We ran MACE-MPA-0+D3(BJ) (machine-learned potential) on HfZrTiGeO8 (I-4) and found that its energy of mixing from HfZrGe2O8 and HfZrTi2O8 in the I-4 structure is -1.088 meV/atom.